Cu₃Au(111)/A-type sesquioxide-structured La₂O₃(0001) interface by r2SCAN+rVV10 (remark: this method failed a lab check: a work of adhesion's change between two substrates) → interfacial work of separation 0.89 J/m², adhesion work (no more than twice the surface energy of the metal) 0.89 J/m², equilibrium contact angle 117 degrees
AgTaO₃/KNbO₃, coherently strained to (001)-oriented KNbO₃ by a dielectric-dependent hybrid + spin-orbit coupling → band offset VBM(AgTaO₃) − VBM(KNbO₃) 0.483 eV, computed energy gap of AgTaO₃ 3.225 eV, computed energy gap of KNbO₃ 2.889 eV
V₃Sr/a-SiO₂ by r2SCAN (remark: a learned potential made the glass) → EWF 2.881 eV, work function of the separated electrode 2.448 eV, unrelaxed work of separation 2.382 J/m²
Zn in Rh at 450 K by r2SCAN → intergranular segregation free energy -0.208 eV, E_seg,min -0.320 eV, solute-induced volume change ΔV per solute atom -0.241 Å3
ε-Cu₁₅Si₄(100) deposited on tetragonal Ba₂SnO₄(001) by r2SCAN+rVV10 (remark: this method failed a lab check: work of separation) → interfacial work of separation 1.32 J/m²
crystalline W₃ZrN₄/a-Al₂O₃, interfacial oxygen 7 nm⁻² by r2SCAN with HSE06 band edges (remark: a learned potential made the glass; doubtful) → Schottky barrier height for holes 2.903 eV
tetragonal ZnGeAs₂(101) deposited on hexagonal MoS₂(0001) by r2SCAN+rVV10 → interfacial work of separation 0.22 J/m², shortest interatomic distance across the interface 2.88 Å, dipole-induced potential shift at the interface -0.07 eV
interface between YIr₂ and Si(110) by r2SCAN with HSE06 band edges (remark: this method failed its lab check) → Schottky barrier height for electrons 0.55 eV, Schottky barrier height for holes 0.57 eV
cubic Ge(110) deposited on cubic SiGe(110) by r2SCAN+rVV10 → interfacial work of separation 2.97 J/m², shortest interatomic distance across the interface 2.39 Å, dipole-induced energy shift at the interface 0.03 eV
Ni(001)/SiO₂(111) (α-cristobalite type) interface by r2SCAN+rVV10 → metal–substrate distance 1.69 Å
interface between VNi₂Ga and AlGaAs₂(001) by r2SCAN → interfacial energy 0.50 J/m²
Si(100) with an a-MgO overlayer by r2SCAN with hybrid band edges (remark: a learned potential made the glass; this method failed its lab check) → valence band offset (hole barrier) 2.97 eV, internal photoemission barrier 2.59 eV
hexagonal Ba₄Ta₂O₉(0001) deposited on tetragonal ZnGeP₂(101) by r2SCAN+rVV10 → interfacial work of separation 0.66 J/m², shortest interatomic distance across the interface 1.93 Å, dipole-induced potential shift at the interface -2.35 eV
In0.0625Al0.9375As0.625P0.375/Al0.9375Ga0.0625As on Al0.9375Ga0.0625As(001) by HSE06 + spin-orbit coupling → band offset CBM(Al₀.₉₃₇₅Ga₀.₀₆₂₅As) − CBM(In₀.₀₆₂₅Al₀.₉₃₇₅As₀.₆₂₅P₀.₃₇₅) 0.158 eV, band offset VBM(In₀.₀₆₂₅Al₀.₉₃₇₅As₀.₆₂₅P₀.₃₇₅) − VBM(Al₀.₉₃₇₅Ga₀.₀₆₂₅As) -0.126 eV, computed energy gap of In₀.₀₆₂₅Al₀.₉₃₇₅As₀.₆₂₅P₀.₃₇₅ 1.958 eV, computed energy gap of Al₀.₉₃₇₅Ga₀.₀₆₂₅As 1.990 eV
interface between PtTe₂ and diamond(111) by r2SCAN → interfacial energy 3.67 J/m²
β-AlGaO3/β-Al1.25Ga0.75O3 on β-AlGaO3(010) by a dielectric-dependent hybrid + spin-orbit coupling → band offset CBM(β-Al₁.₂₅Ga₀.₇₅O₃) − CBM(β-AlGaO₃) 0.203 eV, computed energy gap of β-AlGaO₃ 6.405 eV, computed energy gap of β-Al₁.₂₅Ga₀.₇₅O₃ 6.672 eV
rhombohedral Ni₃Se₂(101̄1) deposited on rhombohedral CuFeO₂(011̄2) by r2SCAN+rVV10 → shortest interatomic distance across the interface 1.98 Å, dipole-induced potential shift at the interface -0.14 eV
InAs with an a-Zr₀.₉Sc₀.₁O₁.₉₅ overlayer by dielectric-dependent PBE0 (remark: a learned potential made the glass; this method failed its lab check) → computed Eg of the dielectric 5.621 eV
interface between α-FeSi₂ and diamond(100) by r2SCAN with HSE06 band edges (remark: this method failed its lab check) → Schottky barrier height for electrons 4.08 eV, Schottky barrier height for holes 1.22 eV
hexagonal WN(0001)/pyrochlore Ca₂Ta₂O₇(110) stack by r2SCAN+rVV10 with HSE06 band edges (remark: this method failed a lab check: a barrier's change between two metals on one substrate) → Schottky barrier height for electrons 1.56 eV, Schottky barrier height for holes 2.15 eV
interface between MoSi₂ and Si(100) by r2SCAN with HSE06 band edges (remark: this method failed its lab check) → Schottky barrier height for electrons 0.63 eV, Schottky barrier height for holes 0.49 eV [experiment: MoSi2 on Si: Schottky barrier for electrons = 0.55 eV (n-type, approximate), Schottky barrier for holes = 0.55 eV (p-type)]
cubic Rb₂S(111)/trigonal Pr₂O₂Se(0001) stack by r2SCAN+rVV10 with HSE06 band edges (remark: 4f levels left out) → band offset VBM(Rb₂S) − VBM(Pr₂O₂Se) 0.30 eV, band offset CBM(Rb₂S) − CBM(Pr₂O₂Se) 0.26 eV
Rh(111) on Mg-ended KMgF3(001) (cubic perovskite structure) by r2SCAN+rVV10 (remark: this method failed a lab check: a work of adhesion's change between two substrates) → interfacial work of separation 0.63 J/m², adhesion work (no more than twice the surface energy of the metal) 0.63 J/m², equilibrium contact angle 140 degrees
tetragonal MoO₂(100) deposited on orthorhombic Ag₃Sn(001) by r2SCAN+rVV10 → interfacial work of separation 0.79 J/m², shortest interatomic distance across the interface 2.16 Å, work function difference (MoO₂ minus Ag₃Sn) 1.90 eV
SrTiO₃/YScO₃, coherently strained to (001)-oriented YScO₃ by a dielectric-dependent hybrid + spin-orbit coupling (remark: this method failed a lab check: barrier for electrons) → band offset CBM(YScO₃) − CBM(SrTiO₃) 2.988 eV
NiGe(001)/Ge(001), H interstitial at the interface, 1.03 × 10¹⁴ atoms per square centimeter by r2SCAN (remark: the Fermi level reaches a band edge; an idealized interface; this method failed its lab check) → ΔΦBn (doped − undoped) 0.00 eV
hexagonal BeO(101̄0) deposited on rhombohedral GaF₃(112̄0) by r2SCAN+rVV10 → interfacial work of separation 1.32 J/m², shortest interatomic distance across the interface 1.55 Å, dipole-induced potential shift at the interface -2.84 eV
β-Al0.25Ga1.75O3/β-Al1.5In0.5O3 on β-Al1.5In0.5O3(−201) by a dielectric-dependent hybrid + spin-orbit coupling → band offset CBM(β-Al₁.₅In₀.₅O₃) − CBM(β-Al₀.₂₅Ga₁.₇₅O₃) 0.842 eV, computed energy gap of β-Al₀.₂₅Ga₁.₇₅O₃ 5.207 eV, computed energy gap of β-Al₁.₅In₀.₅O₃ 6.111 eV
K(110)/C40-structured TaSi₂(0001) interface by r2SCAN+rVV10 → interfacial work of separation 0.90 J/m², adhesion work (no more than twice the surface energy of the metal) 0.26 J/m², equilibrium contact angle 0 degrees, metal–substrate distance 2.76 Å
HgₓZn₁₋ₓSe (x = 0.4375)/GaAs₁₋ₓSbₓ (x = 0.4375), coherently strained to (110)-oriented AlAs₀.₆₂₅Sb₀.₃₇₅ by HSE06 + spin-orbit coupling (remark: this method failed a lab check: barrier for electrons) → band offset CBM(GaAs₀.₅₆₂₅Sb₀.₄₃₇₅) − CBM(Hg₀.₄₃₇₅Zn₀.₅₆₂₅Se) 0.611 eV
TiRu on AlGaN2(000-1) by r2SCAN with HSE06 band edges (remark: this method failed its lab check) → Schottky barrier height for electrons 1.66 eV, Schottky barrier height for holes 2.52 eV
Mn in place of Al or Ga at the interface of Al0.5Ga0.5As on GaAs(001), 1.56×10¹⁴ per cm² by r2SCAN → energy at the Ga site in bulk GaAs relative to the main interface site -0.02 eV, energy on the Ga site in the eighth atomic layer of GaAs relative to the main interface site -0.02 eV, E(Ga site, 4th atomic layer of GaAs) − E(main interface site) 0.00 eV, substitutional impurity energy on the gallium site in the second atomic plane of GaAs, referenced to the principal interface site 0.01 eV, energy of the Ga-site substitutional defect in the first atomic layer on the Al₀.₅Ga₀.₅As side, relative to the primary interface site 0.02 eV, energy of the Al-site substitutional defect in the first atomic layer on the Al₀.₅Ga₀.₅As side, relative to the primary interface site 0.01 eV